Calculated properties

Task: estimate the r2SCAN+D3(BJ) result for RbCuTe (P4/nmm) (+1% biaxial strain in the (001) plane).
Answer: lowest optical phonon frequency at Γ (imaginary shown as negative) -54.27 cm⁻¹

Task: estimate the SCAN result for AuCl (P63/mmc) (remark: doubtful: it relaxed to a cell whose proportions differ from the given one's by over 8%).
Answer: lowest optical phonon frequency at Γ (imaginary shown as negative) -101.1 cm⁻¹

Q: What does r²SCAN give for B32 LiZn?
A: The lowest optical phonon frequency at Γ (imaginary shown as negative) is 141.7 cm⁻¹.

Q: What does PET-OMat-S (machine-learned potential) give for rock-salt LaP (Fm-3m) (+2.4% biaxial strain in the (001) plane, other dimensions held)?
A: The lowest optical phonon frequency at Γ (imaginary shown as negative) is 106.8 cm⁻¹.

Task: estimate the MACE-MPA-0 (machine-learned potential) result for MgAg2SiO4 (I-4).
Answer: lowest optical phonon frequency at Γ (imaginary shown as negative) 21.73 cm⁻¹

Task: estimate the SevenNet-0 (machine-learned potential) result for ScZrCo4 (F-43m).
Answer: lowest optical phonon frequency at Γ (imaginary shown as negative) 105.0 cm⁻¹

Q: What does WC give for a two-dimensional (2D) nanosheet of ZrNCl (+1.2% biaxial strain in its plane)?
A: The lowest optical phonon frequency at Γ (imaginary shown as negative) is 68.09 cm⁻¹.

Q: What does PBEsol give for CsCl-type RbCl (+1% biaxial strain in the (110) plane)?
A: The lowest optical phonon frequency at Γ (imaginary shown as negative) is 91.72 cm⁻¹ and the mean electronic dielectric constant ε∞ is 2.733.
In experiments on unstrained RbCl (Fm-3m), the electronic permittivity is 2.19.

Task: estimate the PBE result for zinc-blende ZnSe (-1.5% biaxial strain in the (001) plane).
Answer: lowest optical phonon frequency at Γ (imaginary shown as negative) 209.3 cm⁻¹

Task: estimate the MACE-MPA-0 (machine-learned potential) result for InGa7P5As3 (Cm).
Answer: lowest optical phonon frequency at Γ (imaginary shown as negative) 55.72 cm⁻¹

Q: What does MACE-MPA-0 (machine-learned potential) give for Ni3Zn4 (C2/m)?
A: The lowest optical phonon frequency at Γ (imaginary shown as negative) is 60.72 cm⁻¹.

Task: estimate the PBE result for Y2RhZn (P4/mmm) (+3% biaxial strain in the (001) plane, other dimensions held).
Answer: lowest optical phonon frequency at Γ (imaginary shown as negative) 76.67 cm⁻¹